trigonal Na2Li2TeSe3 (P3m1), at 0.5 GPa by GGA-PBE (remark: doubtful: the gap is so narrow that the bands may be crossed or inverted) -> computed minimum direct energy gap 0.076 eV
PbSi5C6 (P3m1), -0.8% biaxial strain in the (10-10) plane by GFN1-xTB (tight binding) -> strain energy 2.017 meV per atom, mean biaxial stress (tension positive) -3.343 GPa
rhombohedral Li2TaNbO6 (R3), +2.4% equibiaxial strain in (0001) by PET-MAD-S 1.6 (machine-learned potential) -> atomic volume 11.6 Å^3/atom
orthorhombic In4PAs2Sb (Pmm2) by PET-OMat-S (machine-learned potential) -> E_f -0.19 eV atom⁻¹
rhombohedral LiNbS3 (R3c), -1.5% equibiaxial strain in (0001) by GGA-PBE -> CBM effective mass 0.66 m_e
hexagonal NbSeTe (P-6m2), +1.5% shear, axes [11-20] and [0001] by PBE+D3(BJ) -> nearest-neighbor distance averaged over all atoms 2.692 Å, minimum distance from Nb to its nearest neighbors 2.606 Å, longest Nb bond length in the first coordination shell 2.782 Å
tetragonal NbW2 (I4/mmm), under biaxial strain of +1.6% in the (001) plane, other dimensions fixed by PET-MAD-S 1.6 (machine-learned potential) (remark: without LO-TO splitting) -> top zone-centre optical mode 223 cm-1
PdNiSi2 (Pmn21) by GGA-PBE -> total density of states (TDOS) at E_F 0.295 states/eV per atom
WMoO6 (Amm2) by vdW-DF-cx -> atomic volume 12.5 Å^3/atom
orthorhombic RhIrO4 (Cmmm) by PW91 -> computed band gap E_g 0.00 eV
orthorhombic LuGaYN3 (Imm2), at 3 GPa by PET-OMat-S (machine-learned potential) -> atomic volume 12.6 Å^3/atom
rhombohedral MnSnTi2O6 (R3) by GGA-PBE -> maximum site-projected spin moment 4.290 μ_B
Fe2CoNiB2 (Pma2), +1% biaxial strain in the (001) plane by GGA-PBEsol -> longest Ni bond length in the first coordination shell 2.682 Å, strain component in the direction normal to (001) -0.780 %
Pb2SSe, atomically thin sheet by PW91 -> computed minimum direct energy gap 1.348 eV
wurtzite CuI (P63mc) by GFN1-xTB (tight binding) -> computed band gap E_g 2.70 eV [experimental value: CuI (F-43m): band gap 3.1 eV (approximate value)]
Cu2InGaO4 (P-3m1) by r²SCAN -> E_f -1.36 eV atom⁻¹
tetragonal Ba2SrHf3O9 (P4/mmm) by r²SCAN (remark: doubtful) -> harmonic average of the effective mass of holes over crystal directions 1.310 m_e
tetragonal Cu2HgSiSe4 (I-4), -2.4% equibiaxial strain in (001) by GGA-PBE -> strain energy 5.771 meV per atom
rhombohedral LiSbTi2S6 (R3), ε_[0001] = +0.75%, uniaxial by SevenNet-l3i5 (machine-learned potential) -> atomic volume 20.1 Å^3/atom
CuPt-ordered CuGaS2 by PET-OMat-S (machine-learned potential) -> E_f -0.41 eV atom⁻¹
orthorhombic TaVO5 (Cmmm) by GGA-PBEsol -> density of states N(E) averaged over approximately E_F ± 0.4 eV 0.149 states/eV per atom
HAlO2 (Cmc21) by PBE+D3(BJ) (remark: doubtful) -> harmonic average of the effective mass of holes over crystal directions 1.120 m_e
trigonal TiNbS3Te (P3m1) by PBE+D3(BJ) -> density of states N(E) averaged over approximately E_F ± 0.2 eV 0.741 states/eV per atom
cubic ScSb (Fm-3m), lattice fixed to that of ScSe by GGA-PBEsol -> density of states N(E) averaged over approximately E_F ± 0.2 eV 0.180 states/eV per atom, mean magnitude of the group velocity on the Fermi surface 7.981 10⁵ m/s